First-principles data

At the DFT-PBE level, B7C2N7 (Fmm2) shows a density of 1.67 g/cc and a cohesive energy per atom of 7.00 eV/atom.
At the r2SCAN+U level, tetragonal FeRuSbO6 (P4_2nm) shows a density of 6.32 g/cc and a decomposition energy ΔEd (compound minus competing phases) of 12 meV/atom.